DFT results

HSE06 ΔSCF on r²SCAN+rVV10 geometries predicts that an F atom (bonded to Ti; accepting an H bond from O; one of 3 alike) of intact adsorbed TiF4 on amorphous HfO2 with 6.7 OH per nm² (coverage 0.84 per nm²) (remark: its lab check passed, but had no case like this; one small patch, and a learned potential made the glass; partly dissociated, with a bond stretched by over 18%; a bond of the surface opens) has a F 1s BE (vs. E_vac of the adsorbate-free surface, one-point calibration to experiment) of 689.47 eV.